Calculated properties

With r²SCAN, we obtain for Au8Ga2Ge (space group C2/m) a formation energy from the elements of -0.03 eV/atom.
Calculations on monoclinic Ca4InGe (space group C2/c, #15) with r²SCAN yield a formation energy from the elements of -0.53 eV/atom.
Calculations on monoclinic Y3Ir2Ge4 (space group C2/m, #12) with r²SCAN yield a formation energy from the elements of -0.88 eV/atom.
With r²SCAN, we obtain for BaMnGa2Ge (space group P4/mmm) a formation energy from the elements of -0.34 eV/atom.
Calculations on monoclinic CaAuInGa (space group C2/m, #12) with r²SCAN yield a formation energy from the elements of -0.64 eV/atom.
Calculations on cubic BaAu4Ge12 (space group Im-3, #204) with r²SCAN yield a formation energy from the elements of -0.12 eV/atom.
Calculations on Ti3In5 (space group P21/m) with r²SCAN yield a formation energy from the elements of -0.09 eV/atom.
With r²SCAN, we obtain for MgCu4ZnGa2 (space group P4/mmm) a formation energy from the elements of -0.11 eV/atom.